## V3Rh on AlGaN2(000-1)
r²SCAN with HSE06 band edges results
remark: this method failed its lab check
electron Schottky barrier: 2.05 eV
hole Schottky barrier: 2.13 eV

## TaB2–AlGaN2(0001) interface
r²SCAN with HSE06 band edges results
remark: this method failed its lab check
electron Schottky barrier: 2.49 eV
hole Schottky barrier: 1.69 eV

## Y2C–Si(001) interface
r²SCAN with HSE06 band edges results
remark: this method failed its lab check
electron Schottky barrier: 0.20 eV
hole Schottky barrier: 0.92 eV

## I4/mcm Mo5Ge3(110) on Fd-3m Si(111)
r²SCAN+rVV10 with HSE06 band edges results
remark: this method failed a lab check: a barrier's change between two metals on one substrate
electron Schottky barrier: 0.44 eV
hole Schottky barrier: 0.68 eV

## orthorhombic V2C(110) on cubic TiCoSb(110)
r²SCAN+rVV10 with HSE06 band edges results
remark: this method failed a lab check: a barrier's change between two metals on one substrate
electron Schottky barrier: 0.54 eV
hole Schottky barrier: 0.86 eV

## cubic Pt(110) on trigonal Si3N4(10-10)
r²SCAN+rVV10 with HSE06 band edges results
remark: this method failed a lab check: a barrier's change between two metals on one substrate
electron Schottky barrier: 4.42 eV
hole Schottky barrier: 1.72 eV

## YIn–CdZnTe2(110) interface
r²SCAN with HSE06 band edges results
remark: this method failed its lab check
electron Schottky barrier: 0.11 eV
hole Schottky barrier: 1.37 eV

## In on the shared Ge/Si sublattice at the interface of PtSi(110) with Si0.5Ge0.5(111), 1.25 x 10^14 cm^-2
r2SCAN results
remark: the Fermi level reaches a band edge; an idealized interface; this method failed its lab check
Schottky barrier height for electrons: 0.67 eV
p-type Schottky barrier height: -0.08 eV

## hexagonal Ru(10-11) on cubic BAs(110)
r²SCAN+rVV10 with HSE06 band edges results
remark: this method failed a lab check: a barrier's change between two metals on one substrate
electron Schottky barrier: 1.24 eV
hole Schottky barrier: 0.51 eV

## VNi2 on 3C-SiC(001)
r²SCAN with HSE06 band edges results
remark: this method failed its lab check
electron Schottky barrier: 0.49 eV
hole Schottky barrier: 1.73 eV

## CuZn(110) bonded to Ca-terminated CaSnO3(010)
r²SCAN+rVV10 with HSE06 band edges results
electron Schottky barrier: 0.92 eV

## Ta2Ni–AlGaN2(0001) interface
r²SCAN with HSE06 band edges results
remark: this method failed its lab check
electron Schottky barrier: 1.22 eV
hole Schottky barrier: 2.96 eV

## TiSi2(010) (Fddd) on trigonal Ge2Sb2Te5(0001)
r²SCAN+rVV10 with HSE06 band edges results
remark: this method failed a lab check: a barrier's change between two metals on one substrate
electron Schottky barrier: 0.27 eV
hole Schottky barrier: 0.07 eV

## AuIn2–Ge(001) interface
r²SCAN with HSE06 band edges results
remark: this method failed its lab check
electron Schottky barrier: 0.70 eV
hole Schottky barrier: -0.05 eV

## Cr(110) bonded to polar orthorhombic hafnia-type HfO2(110)
r²SCAN+rVV10 with HSE06 band edges results
electron Schottky barrier: 1.86 eV

## 1L-WSi2N4/CoSi2(110) interface
r²SCAN+rVV10 with HSE06 band edges results
remark: this method failed a lab check: a barrier's change between two contacts, against spectra
electron Schottky barrier: 1.772 eV
hole Schottky barrier: 0.922 eV